monoclinic HgMg<sub>5</sub>STe<sub>2</sub>Se<sub>3</sub> in Cm, No. 8 by PBE (remark: doubtful: it includes the strain energy of another functional's geometry) => enthalpy of mixing ΔH<sub>mix</sub> from the Cm end members Mg<sub>5</sub>HgSTe<sub>5</sub> and Mg<sub>5</sub>HgSSe<sub>5</sub> 21.13 meV per atom